Simulation summary

We ran r2SCAN on tetragonal Ag$_4$YSr$_3$ (space group P4/mmm, tetragonal) and found that its hyperbolic bandwidth is 0.00 eV and its absorptive part ε$_2$ of the interband dielectric function averaged from 800 to 2500 nm is 14.
We ran r2SCAN on Y4RuAg3 (space group P4/mmm) and found that its hyperbolic bandwidth is 0.00 eV and its absorptive part ε$_2$ of the interband dielectric function averaged from 800 to 2500 nm is 26.
When tetragonal Sn$_6$LaCa (space group P4/mmm, tetragonal) is calculated with r2SCAN, the hyperbolic bandwidth is 0.00 eV and the absorptive part ε$_2$ of the interband dielectric function averaged from 800 to 2500 nm is 66.
We ran r2SCAN on orthorhombic InAuCu$_2$ (space group Pmmn, orthorhombic) and found that its hyperbolic bandwidth is 0.00 eV and its absorptive part ε$_2$ of the interband dielectric function averaged from 800 to 2500 nm is 15.
We ran r²SCAN+rVV10 on orthorhombic SrGeBi (space group Cmcm, orthorhombic) and found that its hyperbolic bandwidth is 0.00 eV and its absorptive part ε$_2$ of the interband dielectric function averaged from 800 to 2500 nm is 37.
When rhombohedral In$_2$Pt$_3$Mg$_2$ (space group R-3m, rhombohedral) is calculated with r2SCAN, the hyperbolic bandwidth is 0.00 eV and the absorptive part ε$_2$ of the interband dielectric function averaged from 800 to 2500 nm is 32.
We ran r2SCAN on monoclinic TaTi$_2$Mg$_3$N$_6$ (space group C2/m, monoclinic) and found that its hyperbolic bandwidth is 0.10 eV and its absorptive part ε$_2$ of the interband dielectric function averaged from 800 to 2500 nm is 0.42.
We ran r2SCAN on hexagonal NbBaS$_3$ (space group P6$_3$/mmc, hexagonal) and found that its hyperbolic bandwidth is 0.40 eV and its absorptive part ε$_2$ of the interband dielectric function averaged from 800 to 2500 nm is 4.1.
We ran r2SCAN on monoclinic Al$_4$Au$_7$Y$_3$ (space group C2/m, monoclinic) and found that its hyperbolic bandwidth is 0.00 eV and its absorptive part ε$_2$ of the interband dielectric function averaged from 800 to 2500 nm is 45.
We ran r2SCAN on orthorhombic SnIn$_3$Au$_4$ (space group Pmm2, orthorhombic) and found that its hyperbolic bandwidth is 0.00 eV and its absorptive part ε$_2$ of the interband dielectric function averaged from 800 to 2500 nm is 60.
We ran r2SCAN on hexagonal CuTmSi (space group P6$_3$/mmc, hexagonal) and found that its hyperbolic bandwidth is 0.18 eV and its absorptive part ε$_2$ of the interband dielectric function averaged from 800 to 2500 nm is 32.
We ran r2SCAN on orthorhombic Al$_2$Ga$_3$Ca$_3$ (space group Cmcm, orthorhombic) and found that its hyperbolic bandwidth is 0.00 eV and its absorptive part ε$_2$ of the interband dielectric function averaged from 800 to 2500 nm is 27.
When Sc3TiNi8 (space group R3m) is calculated with r2SCAN, the hyperbolic bandwidth is 0.00 eV and the absorptive part ε$_2$ of the interband dielectric function averaged from 800 to 2500 nm is 61.
When tetragonal Au$_2$PdNb (space group P4/mmm, tetragonal) is calculated with r2SCAN, the hyperbolic bandwidth is 0.00 eV and the absorptive part ε$_2$ of the interband dielectric function averaged from 800 to 2500 nm is 42.
When orthorhombic Pd$_4$CaAs$_2$ (space group Cmmm, orthorhombic) is calculated with r2SCAN, the hyperbolic bandwidth is 0.00 eV and the absorptive part ε$_2$ of the interband dielectric function averaged from 800 to 2500 nm is 35.
When La5Cu4AuAl15 (space group I4mm) is calculated with r2SCAN, the hyperbolic bandwidth is 0.00 eV and the absorptive part ε$_2$ of the interband dielectric function averaged from 800 to 2500 nm is 38.